| Formula | System | Theory | Remark | Result |
|---|---|---|---|---|
| Si(100) (2×1) surface with two H per dimer, one on each dimer atom | reaction Si-H* + Hf(OMe)4 → Si-Hf(OMe)3* + MeOH (ligand exchange on a hydrogen-ended surface), surface cell area 1.18 nm² | ωB97M-V//r2SCAN+rVV10 | not checked against measurements | binding energy before reaction (negative if bound) -0.57 eV; reaction energy from separated reactants to separated products 0.74 eV; reaction energy to the adsorbed product state, referenced to the separated reactants, before desorption -0.10 eV; desorption energy of the volatile product 0.84 eV |
| alpha-cristobalite SiO2 (101) surface, single silanol coverage 4.9 /nm² | reaction O-BCl2* + H → O-BCl* + HCl (ligand's removal by a hydrogen atom; following O-H* + BCl3 → O-BCl2* + HCl; the grafted B is bonded to one O of the surface), surface cell area 1.63 nm² | RPBE//r2SCAN+rVV10 | not checked against measurements | binding energy before reaction (negative if bound) 0.07 eV; reaction energy from separated reactants to separated products 0.34 eV; reaction energy to the adsorbed product state, referenced to the separated reactants, before desorption 0.22 eV; desorption energy of the volatile product 0.13 eV |
| bare Si0.5Ge0.5(100), with buckled dimers (p(2×2)) | etch step CCl4(g) → CCl2 (near the surface, with no covalent bond to it) + Cl (on 1 Ge) + Cl (on 1 Si) (CCl4 breaking its C-Cl bond), 1.22 nm² cell | RPBE//r2SCAN+rVV10 | not checked against measurements; one random arrangement of the alloy | binding energy of the reactant to the surface (negative if bound) 0.27 eV; E_rxn (product minus isolated reactants) -1.09 eV |